DFT results

When orthorhombic Zn3CrN4 (Pmn21) is calculated with r²SCAN, the largest component of the Pockels tensor is 2.06 pm/V, the max. electro-optic FOM (n³r) is 50.1 pm/V and the maximum electro-optic figure of merit n³r/ε (ε along the field) is 2.75 pm/V.
We ran r²SCAN on tetragonal Ba2Cu3O4F2 (I4/mmm) (remark: without LO-TO splitting) and found that its ω_max(Γ) is 596 cm⁻¹.
We ran r²SCAN + spin-orbit coupling on holes in α-LiAlH4 (P21/c) and found that its 300 K Seebeck coefficient when doped to 1e+18 carriers per cubic centimeter is 573 μV K⁻¹, its 300 K Seebeck coefficient when doped to 1e+19 carriers per cubic centimeter is 376 μV K⁻¹, its 300 K Seebeck coefficient when doped to 1e+20 carriers per cubic centimeter is 188 μV K⁻¹ and its 300 K Seebeck coefficient when doped to 1e+21 carriers per cubic centimeter is 52 μV K⁻¹.
We ran r²SCAN on cubic Na2PtH6 (Fm-3m) and found that its square root of the per-axis mean-square displacement (MSD) of Na at 0 K is 0.073 Å, its square root of the per-axis mean-square displacement (MSD) of Pt at 0 K is 0.037 Å and its square root of the per-axis mean-square displacement (MSD) of H at 0 K is 0.148 Å.